Computed values

compound & case & method & remark & result \\
\hline
an adlayer of atomic F on Al/Cu-terminated η2-CuAl(001) (axes b < c < a) & 1.23 nm² cell & RPBE//rev-vdW-DF2 & not checked against measurements; the surface itself rearranges; at best metastable in rev-vdW-DF2; may be far too high, as forms that rebuild the surface were set aside & mean formation energy per adsorbate (10.6 per nm², against F2(g)) -4.00 eV; mean formation energy per adsorbate (13.0 per nm², against F2(g)) -3.88 eV \\
atomic P adlayer on Al-terminated NiAl(100) & in-plane cell area 1.0 nm² & optB88-vdW//rev-vdW-DF2 & not checked against measurements & mean formation energy per adsorbate (14.1 per nm², against PH3(g) and H2(g)) -0.61 eV \\
adlayer of RuCp on Al/Ru-terminated RuAl(110) & in-plane cell area 1.77 nm² & r2SCAN+rVV10//rev-vdW-DF2 & not checked against measurements; the slab's lower magnetic state isn't used & mean formation energy per adsorbate (3.9 per nm², against Ru(s), CH4(g) and H2(g)) 5.82 eV \\
D0₂₃-ZrAl$_3$(110) (Al-terminated) with an adlayer of O atoms & in-plane cell area 1.47 nm² & optB88-vdW//rev-vdW-DF2 & not checked against measurements; the surface itself rearranges; at best metastable in rev-vdW-DF2; lies above a mixture of thinner and denser layers in rev-vdW-DF2 & mean formation energy per adsorbate (10.2 per nm², against O2(g)) -4.51 eV; mean formation energy per adsorbate (14.3 per nm², against O2(g)) -4.57 eV \\
OH* on Al/Cu-terminated θ-CuAl$_2$(101) & in-plane cell area 1.41 nm² & rev-vdW-DF2 & not checked against measurements; the surface itself rearranges; at best metastable in rev-vdW-DF2; may be far too high, as forms that rebuild the surface were set aside & mean formation energy per adsorbate (12.1 per nm², against H2O(g) and H2(g)) -1.28 eV \\
Rh(100) with an adlayer of B atoms & in-plane cell area 1.16 nm² & rev-vdW-DF2 & the surface itself rearranges; may be far too high, as forms that rebuild the surface were set aside & mean formation energy per adsorbate (23.2 per nm², against BH3(g) and H2(g)) -1.53 eV \\
adlayer of Cp on Si/Ti-terminated Ti$_5$Si$_3$(0001) & in-plane cell area 1.44 nm² & RPBE//rev-vdW-DF2 & not checked against measurements; the surface itself rearranges; the program warned about an electronic state & mean formation energy per adsorbate (2.8 per nm², against CH4(g) and H2(g)) 6.17 eV \\